Calculated properties

| Crystal | Space group | System | Method | Remark | Result |
|---|---|---|---|---|---|
| KZrAsO5 | C2/c | - | HSE06 | - | formation enthalpy -2.3 eV atom⁻¹ |
| orthorhombic AlMg | Pmmm | - | r2SCAN | - | electron-phonon coupling parameter 0.413; conduction-electron mean free path at 300 K 16.92 nm |
| orthorhombic Al$_{3}$Ni$_{5}$ | Cmmm | biaxial ε$_{∥}$ = +2%, (100) plane | EAM (force field) | doubtful: it relaxed to a cell whose proportions differ from the given one's by over 8%; without LO-TO splitting | maximum zone-center phonon frequency (no LO-TO splitting) 404 1/cm |
| rhombohedral LaNaTe$_{2}$ | R$\bar{3}$m | - | r2SCAN+D4 | - | hole effective mass (harmonic mean over directions) 0.887 mₑ |